Simulation summary

formula	case	method	remark	free-surface segregation energy from a substitutional site in bulk RuAl (negative if bound), solute on the RuAl fracture surface [eV]
Mg_Al at the RuAl(110)/α-quartz SiO2(0001) coincidence interface with O-terminated SiO2	A = 1.26 nm² per solute, coincidence lattice of 10:6 surface meshes, azimuthal rotation 0°, SiO2 strained by 1.1% and -1%	DFT-r2SCAN	not checked against measurements; an idealized interface, with no sites tried inside the SiO2; the partner has distorted; may not be fully relaxed; the host has moments that may be an artifact; the interface was relaxed in a higher electronic state; the conductor would break within itself first; the fracture surfaces are metastable; the bare oxygen-rich face may have a lower form	-2.12